the Cu(dmap)2* to Cu(CH3N(CH3)CH2C(CH3)O)(dmap)* + H* step on Al-terminated θ-CuAl2(001) at a C2H5 precoverage of 5.5 per nm² (1.83 nm² cell, dmap: 1-dimethylamino-2-propoxide) was studied in r²SCAN+rVV10//rev-vdW-DF2 (remark: the same calculation in rev-vdW-DF2 missed its lab check on clean surfaces' barriers; the surface itself rearranges; the layer rearranges into a higher form than its reference, and a lower one may exist; an adsorbed state may be short-lived; it may split as it lands), where its forward barrier E_a,fwd, referenced to the adsorbed reactant equals 2.11 eV. Within r²SCAN+rVV10//rev-vdW-DF2, the splitting of adsorbed Rh(acac)(CO)2 into Rh(CH3C(O)CHC(CH2)O)(CO)2* and H* on Rh(111) with a preadsorbed Zn density of 15.9 per nm² (1.57 nm² cell, acac: acetylacetonate) (remark: the same calculation in rev-vdW-DF2 missed its lab check on clean surfaces' barriers; the slab's lower magnetic state isn't used) is found to have a forward barrier E_a,fwd, referenced to the adsorbed reactant of 1.24 eV and a saddle-point energy with respect to the gaseous reactant of 0.10 eV.